Computed values

Task: estimate the DFT-PBEsol result for Zr4GeC2As (space group P-6m2) (remark: doubtful: the average over energy may be far from the value at the Fermi level itself, and can even change the other way).
Answer: density of states within about 0.2 eV of the Fermi level 0.367 states/eV per atom

Task: estimate the hybrid DFT (HSE06) result for PdSe2 (space group Pnnm).
Answer: density of states within about 0.2 eV of the Fermi level 0.474 states/eV per atom

Task: estimate the DFT (r2SCAN) result for Ti4Cr (space group I4/m) (-1.5% biaxial strain in the (001) plane).
Answer: density of states within about 0.2 eV of the Fermi level 1.323 states/eV per atom, energy relative to the unstrained cell 4.852 meV/atom and mean in-plane stress, positive in tension -3.193 GPa

Task: estimate the DFT (r2SCAN) result for MnRuNiAl (space group F-43m).
Answer: density of states within about 0.2 eV of the Fermi level 0.396 states/eV per atom, mean Fermi velocity 1.971 10⁵ m/s, spin polarisation near the Fermi level 76.23 % and largest spin moment on one atom 3.485 μB

Q: What does DFT-PBEsol give for CdCu2SiO3Se (space group Cm)?
A: The density of states within about 0.2 eV of the Fermi level is 0.170 states/eV per atom, the shear modulus (Hill average) is 28.51 GPa, the Young's modulus (Hill average) is 78.53 GPa, the Poisson's ratio (Hill average) is 0.377, the longitudinal speed of sound in a polycrystal is 4.922 km/s and the transverse speed of sound in a polycrystal is 2.184 km/s.

Task: estimate the mBEEF result for GaAgSc (space group P-6m2) (under uniaxial strain of +1.5% in the [1-100] direction).
Answer: density of states within about 0.2 eV of the Fermi level 0.673 states/eV per atom, mean Fermi velocity 4.536 10⁵ m/s, energy relative to the unstrained cell 2.638 meV/atom and uniaxial stress, positive in tension 2.510 GPa

Q: What does hybrid DFT (HSE06) give for LaMg6Ca (space group P-6m2)?
A: The density of states within about 0.2 eV of the Fermi level is 0.719 states/eV per atom.

Q: What does DFT-PBEsol give for RuZrC (space group P-62m)?
A: The density of states within about 0.2 eV of the Fermi level is 0.525 states/eV per atom, the shear modulus (Hill average) is 137.2 GPa, the Young's modulus (Hill average) is 351.7 GPa, the elastic constant C11 is 445.1 GPa, the elastic constant C12 is 175.4 GPa and the elastic constant C13 is 187.6 GPa.

Task: estimate the rSCAN result for Ti (space group P6/mmm) (remark: doubtful: the average over energy may be far from the value at the Fermi level itself, and can even change the other way).
Answer: density of states within about 0.2 eV of the Fermi level 0.838 states/eV per atom

Task: estimate the BLYP result for NiZr2Si (space group P21/m).
Answer: density of states within about 0.2 eV of the Fermi level 1.029 states/eV per atom

Q: What does DFT (LDA) give for PtZrS3Te (space group P3m1) (+0.5% (0001) biaxial strain)?
A: The density of states within about 0.2 eV of the Fermi level is 0.239 states/eV per atom, the energy relative to the unstrained cell is 0.403 meV/atom and the mean in-plane stress, positive in tension is 0.737 GPa.

Q: What does r2SCAN+rVV10 give for MnTi3Mo2 (space group R-3m)?
A: The density of states within about 0.2 eV of the Fermi level is 0.927 states/eV per atom.

Task: estimate the DFT (r2SCAN) result for In2Sc4N (space group I4/mmm).
Answer: density of states within about 0.2 eV of the Fermi level 0.611 states/eV per atom

Task: estimate the MS1 result for CdZnSn (space group P63mc) (on the lattice of MgZnSn).
Answer: density of states within about 0.2 eV of the Fermi level 0.320 states/eV per atom

Q: What does MS2 give for PtSi4C4Sn (space group P3m1) (+1.5% (11-20) biaxial strain, out-of-plane dimension fixed)?
A: The density of states within about 0.2 eV of the Fermi level is 0.152 states/eV per atom.

Task: estimate the hybrid DFT (HSE06) result for MgGd3O (space group Pm-3m) (remark: not the ground state).
Answer: density of states within about 0.2 eV of the Fermi level 0.609 states/eV per atom, spin polarisation near the Fermi level -17.58 %, shear modulus (Hill average) 38.23 GPa, Young's modulus (Hill average) 95.94 GPa, elastic constant C11 105.2 GPa and elastic constant C12 45.21 GPa

Q: What does DFT-PBEsol give for SrHgIn2Ge (space group I4mm) (-1.6% biaxial strain in the (110) plane)?
A: The density of states within about 0.2 eV of the Fermi level is 0.305 states/eV per atom, the energy relative to the unstrained cell is 2.213 meV/atom and the mean in-plane stress, positive in tension is -0.980 GPa.

Q: What does r2SCAN+SOC give for TiNb2SiC4 (space group P3m1)?
A: The density of states within about 0.2 eV of the Fermi level is 0.442 states/eV per atom.

Task: estimate the vdW-DF-cx result for GeSi7 (space group R3).
Answer: density of states within about 0.2 eV of the Fermi level 0.101 states/eV per atom

Q: What does hybrid DFT (HSE06) give for ScNi2Ge2 (space group I4/mmm)?
A: The density of states within about 0.2 eV of the Fermi level is 0.435 states/eV per atom.

Task: estimate the r2SCAN+rVV10 result for GaRuMg (space group Pmmm) (+1.6% (100) biaxial strain).
Answer: density of states within about 0.2 eV of the Fermi level 0.641 states/eV per atom, mean Fermi velocity 4.368 10⁵ m/s, energy relative to the unstrained cell 3.530 meV/atom and mean in-plane stress, positive in tension 1.807 GPa

Task: estimate the MS-B86bl result for InMg2SrGe (space group I4mm).
Answer: density of states within about 0.2 eV of the Fermi level 0.271 states/eV per atom

Q: What does DFT-PBEsol give for Al2ZnPt5 (space group Cmmm)?
A: The density of states within about 0.2 eV of the Fermi level is 0.166 states/eV per atom, the shear modulus (Hill average) is 95.47 GPa, the Young's modulus (Hill average) is 251.4 GPa, the Poisson's ratio (Hill average) is 0.317, the longitudinal speed of sound in a polycrystal is 4.736 km/s and the transverse speed of sound in a polycrystal is 2.453 km/s.

Q: What does vdW-DF-cx give for InBSb2 (space group P-4m2) (under uniaxial strain of +2% in the [100] direction)?
A: The density of states within about 0.2 eV of the Fermi level is 0.117 states/eV per atom, the energy relative to the unstrained cell is 1.938 meV/atom and the uniaxial stress, positive in tension is 1.185 GPa.